First-principles data

[r2SCAN molecular dynamics] AlN(0001) fully capped at the top Al atoms by NH2 (three in four) and NH3 (one in four), one impact of a neutral 25 eV Ar atom, incident along the normal, on a line that passes 0.88 Å from H 0.5 Å above the top and 0.77 Å from H 0.3 Å above the top, slab at 0 K (remark: one trajectory, not a mean): maximum depth d_max of Ar below the topmost host atom (negative above it) = -0.75 Å, shortest distance reached between the projectile and any aluminum atom = 3.11 Å, shortest distance reached between the projectile and any hydrogen atom = 1.65 Å, shortest distance reached between the projectile and any nitrogen atom = 1.73 Å
[r2SCAN molecular dynamics] rearranged form of bare monoclinic HfO2(001), one impact of a neutral 25 eV Ar atom, incident along the normal, aimed at a point 0.1 Å from the highest Hf atom, on a line that passes 1.72 Å from O at the top and 0.10 Å from Hf 0.9 Å below the top, slab at 0 K (remark: one trajectory, not a mean): maximum depth d_max of Ar below the topmost host atom (negative above it) = -0.58 Å, shortest distance reached between the projectile and any hafnium atom = 1.57 Å, shortest distance reached between the projectile and any oxygen atom = 2.04 Å, max. recoil energy (target O atoms) = 1.39 eV, max. recoil energy (target Hf atoms) = 10.28 eV